1. ordered W0.5Mo0.5O2 (space group No. 187), Nb atom occupying a W lattice site, 1 in 4: LDA calculated gap between filled and empty levels 0.000 eV
2. GeSi3 (space group P-4m2), neutral Ge vacancy, 64-atom cell: mBJ calculated gap between filled and empty levels 0.175 eV
3. SnNaN (space group No. 186), In atom occupying a Sn lattice site, 1 in 8: PBEsol calculated gap between filled and empty levels 0.182 eV
4. Sn3HfS7Se (space group No. 6): PBE calculated gap between filled and empty levels 0.022 eV
5. ordered Sn0.5Si0.125Ge0.375 (space group No. 156): PBE+D3(BJ) calculated gap between filled and empty levels 0.000 eV
6. AgNO2 (silver nitrite) (space group No. 44), neutral O vacancy, 32-atom cell: HSE06@PBE calculated gap between filled and empty levels 1.295 eV, net spin moment of the cell 2.001 μB, largest spin moment on one atom 0.378 μB
7. BiSbTe3 (space group C2/m), neutral Bi-on-Sb antisite, 30-atom cell: LDA calculated gap between filled and empty levels 0.032 eV
8. HgZn2SeTe2 (space group Cm), neutral Hg-on-Se antisite, under +4.5% of biaxial strain in the (10-10) plane (on the ordered crystal's own axes), 24-atom cell: HSE06 calculated gap between filled and empty levels 0.335 eV
9. ordered Sb2S1.5Se0.5Te, neutral Te vacancy (6-fold site) in a sheet, 20-atom cell: PBE calculated gap between filled and empty levels 0.000 eV
10. MoSnMn2O7 (space group No. 8), neutral O vacancy (site 1 of 5), 33-atom cell: LDA calculated gap between filled and empty levels 0.000 eV
11. Ga3AsSb2 (space group I-4m2): PBE+D3 calculated gap between filled and empty levels 0.000 eV
12. BiAsSeTe2 (space group R3m), P substituting for Se, 25% P: r²SCAN+D4 calculated gap between filled and empty levels 0.000 eV
13. Sn2TiS2Se4 (space group No. 156), Nb atom occupying a Sn lattice site (next to 6 S), 25% Nb: HSE06 calculated gap between filled and empty levels 0.000 eV
14. CuCrS2 (copper chromium disulfide) (space group No. 160), Sn atom occupying a Cr lattice site, 1 in 7: PBEsol (remark: doubtful) calculated gap between filled and empty levels 0.041 eV
15. CsNiCl3 (space group P63/mmc): HSE06 calculated gap between filled and empty levels 4.118 eV, largest spin moment on one atom 1.662 μB [experiment: ordered moment 1.04 μB (for Ni, neutron scattering)]
16. RbZn4As3 (space group P4/mmm), neutral As vacancy (8-fold site), 32-atom cell: PBEsol calculated gap between filled and empty levels 0.000 eV
17. Mn3Zn2O8 (space group No. 186), neutral O vacancy (next to 3 Mn), 26-atom cell: HSE03 calculated gap between filled and empty levels 0.659 eV, net spin moment of the cell 18 μB, largest spin moment on one atom 2.975 μB
18. TaRbCs2O8 (space group No. 121), N atom occupying an O lattice site (7-fold site), 1 in 16: r²SCAN+D3(BJ)-ATM calculated gap between filled and empty levels 2.115 eV
19. Cu2MgGeTe4 (space group No. 82), neutral Li in an interstitial position, 32-atom cell: PBEsol calculated gap between filled and empty levels 0.000 eV
20. cubic gallium antimonide, Cd atom occupying a Ga lattice site, 25% Cd: r2SCAN (remark: doubtful) calculated gap between filled and empty levels 0.000 eV
21. Si (silicon) (space group No. 63), neutral H in an interstitial position, under +1% of biaxial strain in the (11-20) plane, 32-atom cell: PBEsol calculated gap between filled and empty levels 0.000 eV
22. SnZrS4 (space group No. 10), P atom occupying a S lattice site (next to 2 Sn and 1 Zr), 25% P: LDA (VWN) calculated gap between filled and empty levels 0.000 eV
23. ordered Ge0.75Si0.25 (space group No. 31), Ga atom occupying a Si lattice site, 1 in 8: PBEsol calculated gap between filled and empty levels 0.000 eV
24. SnSi6C7 (space group No. 160), B atom occupying a C lattice site (site 2 of 7), 4.76% B: HSE06 (remark: doubtful: the moment doesn't fit the electron count, so bands are partly filled on this k-mesh) calculated gap between filled and empty levels 0.000 eV, net spin moment of the cell 0.556 μB, largest spin moment on one atom 0.105 μB
25. Ge5Si (space group No. 8), neutral Ge vacancy (next to 2 Ge and 2 Si), 30-atom cell: r2SCAN calculated gap between filled and empty levels 0.000 eV
26. Ge11Si (space group P1), Sb substituting for Ge (site 3 of 11), 1 in 22: GFN1-xTB (tight binding) calculated gap between filled and empty levels 0.000 eV
27. Ag2O (silver oxide) (space group No. 134), under -0.8% of biaxial strain in the (001) plane: WC calculated gap between filled and empty levels 0.000 eV
28. Ga5InPSb5 (space group No. 25), Si atom occupying a Ga lattice site (site 1 of 5), 10% Si: PBEsol calculated gap between filled and empty levels 0.000 eV
29. ordered Ge0.5Si0.5O2 (space group No. 65), N atom occupying an O lattice site (next to 1 Ge and 2 Si), under +2% of biaxial strain in the (001) plane ({001} on the underlying tetragonal axes), 12.5% N: r2SCAN calculated gap between filled and empty levels 1.353 eV
30. Pb3La5Cl (space group No. 193), neutral Cl vacancy, 36-atom cell: PBEsol calculated gap between filled and empty levels 0.000 eV
31. ordered GaTe0.5Se0.25S0.25 (space group No. 156), Sb atom occupying a S lattice site, 1 in 4: PBEsol calculated gap between filled and empty levels 0.000 eV
32. In5N2P2As (space group No. 119), Sn atom occupying an In lattice site (next to 4 P), 20% Sn: LAK calculated gap between filled and empty levels 0.000 eV